DFT-r2SCAN gives Y6Mg23Bi (Fm-3m) a shear modulus of 20.7 GPa, a Young's modulus of 53.7 GPa, a Poisson ratio of 0.30, a density of 2.91 g/cm³, a hydrostatic bulk modulus of 44.1 GPa and a universal anisotropy index of 2.2.
r2SCAN+rVV10 gives La4N2SeS2 (C2/m) a field gradient Vzz (N) of -1.06 ×10²¹ V/m², a field gradient's asymmetry (N) of 0.68, a quadrupole coupling size (N) of 0.525 MHz, a highest NQR line (N) of 0.483 MHz, a field gradient Vzz (Se) of 3.03 ×10²¹ V/m² and a field gradient's asymmetry (Se) of 0.80.
DFT-r2SCAN predicts that Pt3Sb2 (Ibam) has a mean Bader basin volume (Pt) of 20.0 Å³ and a mean Bader basin volume (Sb) of 18.3 Å³.
DFT-r2SCAN predicts that RhIr8 (I4/mmm) has a states at the Fermi level per eV per atom of its element (Rh 4d) of 0.75 and a states at the Fermi level per eV per atom of its element (Ir 5d) of 0.82.
r2SCAN+rVV10 predicts that C9H15NO7 (P21) has a mean Bader charge (C) of 0.27 e, a mean Bader charge (H) of 0.34 e, a mean Bader charge (O) of -0.91 e and a mean Bader charge (N) of -1.15 e.
DFT-r2SCAN predicts that La3Mg2Au3Sn (Amm2) has a permittivity at 633 nm (ε1) of -3.2 and a permittivity at 633 nm (ε2) of 21.
DFT-r2SCAN predicts that CsTm(SeO3)Cl2 (P21/c) has an electron mass (along b) of 3.0 m_e and an electron mass (along a) of 4.3 m_e.
DFT-r2SCAN gives NaAgSe (P4/nmm) an electron mass (in the ab plane) of 0.12 m_e and an electron mass (along c) of 0.18 m_e.
DFT-r2SCAN predicts that MnRh4Ga3 (R-3m) has an interband ε2 (3 eV) of 14 and an interband ε2 (5 eV) of 6.5.
DFT-HSE06 predicts that BaLaCoO4 (P212121) has a calculated least direct gap of 3.19 eV.
r2SCAN+rVV10 predicts that K3Sr3AlP4 (P63mc) has a mean electron mass of 0.40 m_e.
DFT-r2SCAN predicts that La2Fe (Pnma) has a field gradient Vzz (Fe) of -5.90 ×10²¹ V/m² and a field gradient's asymmetry (Fe) of 0.79.
DFT-r2SCAN predicts that Y2Ni4InGe3 (P-4m2) has a permittivity at 633 nm (ε1) of -2.9 and a permittivity at 633 nm (ε2) of 14.
DFT-r2SCAN predicts that Mn2Pd9As (P4/mmm) has a mean Bader basin volume (Mn) of 10.9 Å³, a mean Bader basin volume (Pd) of 15.8 Å³ and a mean Bader basin volume (As) of 15.1 Å³.
DFT-r2SCAN predicts that L12 TiCo3 has a shear modulus of 63.4 GPa, a Young's modulus of 172 GPa, a Poisson ratio of 0.36, a density of 8.08 g/cm³, a hydrostatic bulk modulus of 201 GPa and a universal anisotropy index of 7.8.
r2SCAN+rVV10 predicts that Tl2HgBr2Cl2 (C2/m) has a hole mass (along b) of 0.62 m_e, a hole mass (at 4° from a) of 0.81 m_e and a hole mass (at 4° from the normal to the ab plane) of 3.9 m_e.
DFT-r2SCAN predicts that Sr2Pt5Ag5 (Pmmm) has a permittivity at 633 nm (ε1) of -3.5 and a permittivity at 633 nm (ε2) of 23.
DFT-r2SCAN predicts that Sr2Pd6As3 (P-62m) has an interband ε2 (0.5 eV) of 39, an interband ε2 (0.75 eV) of 39, an interband ε2 (1 eV) of 25, an interband ε2 (1.25 eV) of 29, an interband ε2 (1.5 eV) of 22 and an interband ε2 (2 eV) of 19.
r2SCAN+rVV10 gives C10H10Ag3N3O12S2 (Pc) an electrons per atom (filled shells, N 2p) of 2.7, a band centre from the valence band top (filled shells, N 2p) of -6.89 eV, an electrons per atom (filled shells, H 1s) of 0.5, a band centre from the valence band top (filled shells, H 1s) of -6.93 eV, an electrons per atom (filled shells, S 3p) of 1.3 and a band centre from the valence band top (filled shells, S 3p) of -7.24 eV.
DFT-r2SCAN gives SrY3Mg4 (P4/mmm) a unscreened plasma energy of free electrons of 3.19 eV, a least unscreened plasma energy over polarisations of 3.10 eV, a lowest plasmon of 10.82 eV, a plasmonic quality −ε1/ε2 at 633 nm of 0.28, a sunlight absorbed by an opaque piece of 43 % and a daylight through a 10 nm film of 34 %.
r2SCAN+rVV10 gives Rb5US5 (C2/m) a net moment of 0.00 μB/atom.
r2SCAN+rVV10 predicts that RbTlCu2Cl4 (I222) has a field gradient Vzz (Cu) of -8.09 ×10²¹ V/m², a field gradient's asymmetry (Cu) of 0.13, a quadrupole coupling size (Cu) of 43.0 MHz, a highest NQR line (Cu) of 21.6 MHz, a field gradient Vzz (Cl) of 9.46 ×10²¹ V/m² and a field gradient's asymmetry (Cl) of 0.34.
r2SCAN+U gives Na2NiNpO6 (I4/mmm) an energy of formation of -1.94 eV/atom.
DFT-r2SCAN gives SrZn5 (Cmcm) an interband ε2 (3 eV) of 17 and an interband ε2 (5 eV) of 3.7.
r2SCAN+rVV10 predicts that C6H6I2N2O (P-1) has a calculated band gap of 2.26 eV.
DFT-r2SCAN gives CuZn2GeSe4 (I-42m) an electrons per atom (filled shells, Ge 4p) of 2.0, an electrons per atom (filled shells, Se 4p) of 4.8 and a band centre from the Fermi level (filled shells, Se 4p) of -4.01 eV.
DFT-r2SCAN predicts that Ta6VAl (Pm-3) has a calculated band gap with spin-orbit coupling of 0.00 eV.
DFT-r2SCAN predicts that ScMg3Pt4 (Pmma) has an interband ε2 (0.5 eV) of 52, an interband ε2 (0.75 eV) of 32, an interband ε2 (1 eV) of 27, an interband ε2 (1.25 eV) of 29, an interband ε2 (1.5 eV) of 30 and an interband ε2 (2 eV) of 16.
DFT-r2SCAN gives TaMnFe (Imma) a volume of 13.6 Å³/atom.
r2SCAN+rVV10 gives RbIrH2Cl8 (P-1) an energy of formation of -0.92 eV/atom.
DFT-r2SCAN gives the 155Gd Mössbauer spectrum of TlGd(CO3)2 (C2/c) an isomer shift against a source in SmPd3 (Gd) of 0.61 mm/s, a quadrupole coupling (Gd) of -4.41 mm/s, a field gradient Vzz (Gd) of -10.0 ×10²¹ V/m² and a field gradient's asymmetry (Gd) of 0.80.
DFT-r2SCAN gives Zr2RhAu3 (P4mm) a bulk modulus of 169 GPa.